{"formula": "wurtzite GaN", "sg": "P63mc", "case": "Mn on Ga's site next to a vacancy of N, charge +2, spin 3/2, about Cs symmetry, nucleus: Ga with 3 N at 1.89 to 1.90 Å, 3.48 Å from the atom with the most spin, mean of 2 alike", "xc": "r2SCAN on HSE06 geometries", "remark": "may be spin-contaminated", "⁶⁹Ga nuclear quadrupole coupling eQV_zz/h [MHz]": 79.7, "local spin population from Voronoi analysis [electrons]": -0.134}
{"formula": "β-Ga2O3", "case": "Li_Ga–Li_i pair, charge 0, spin 1/2, on the Ga site with 4 O at a mean 1.84 Å, about C1 symmetry, nucleus: Ga with 4 O at 1.81 to 1.88 Å, 1.88 Å from the atom with the most spin", "xc": "DD-PBE0 on HSE06 geometries", "remark": "a lower, rearranged state exists", "⁶⁹Ga nuclear quadrupole coupling eQV_zz/h [MHz]": -25.2, "local spin population from Voronoi analysis [electrons]": -0.005}